Calculated properties

amorphous In-Ga mixed oxide with a molar In-to-Ga ratio of 1:1, Ga atom (bonded to 5 O at 1.89 to 2.00 Å), defect-free, melt-quenched sample 7 / r²SCAN (remark: such values missed their lab check; a learned potential made the glass) / quadrupole coupling C_Q of ⁷¹Ga -21.6 MHz / field-gradient asymmetry η 0.48
orthorhombic Sb2Se3 (Pnma), Bi on Se's site, on the 4c site with 3 Sb neighbours at a mean 2.87 Å / DD-RSH-CAM / distance from the Bi atom to its nearest neighbour, Se (charge +1) 2.74 Å / displacement of the Bi atom from the lattice site (charge +1) 0.73 Å / distance from the Bi atom to its nearest neighbour, Sb (charge -1) 2.92 Å / displacement of the Bi atom from the lattice site (charge -1) 0.23 Å
a-InGaZnO (In:Ga:Zn = 2:3:1), In atom (bonded to 5 O; 3.74 Å from the defect) at an O vacancy (charge +2; the missing O was bonded to 2 In, 1 Ga and 1 Zn; nearest metals In at 2.3 Å, In at 2.6 Å, Zn at 2.7 Å, Ga at 2.7 Å and In at 3.4 Å) / r²SCAN (remark: not checked against measurements; a learned potential made the glass; without the cell's charged background, about 0.2 eV higher per unit of positive charge; with the core hole its sign may differ) / initial-state In 1s binding-energy shift (relative to its element's mean in the defect-free film) -0.15 eV / initial-state In 1s binding-energy shift (relative to the same atom without the defect) -0.10 eV
the reaction H2O* → OH* + H* on Mo(110) precovered with 4.5 N(CH3)2 per nm², 1.12 nm² cell / harmonic transition-state theory on r2SCAN+rVV10//rev-vdW-DF2 (remark: the same calculation in rev-vdW-DF2 missed its lab check on clean surfaces' barriers; the layer rearranges into a higher form than its reference, and a lower one may exist) / log10 of the forward rate constant in s⁻¹ (200 °C) 9.5 / log10 of the forward rate constant in s⁻¹ (300 °C) 9.9 / log10 of the forward rate constant in s⁻¹ (400 °C) 10.2 / log10 of the backward rate constant in s⁻¹ (300 °C, per site at unit coverages) -4.1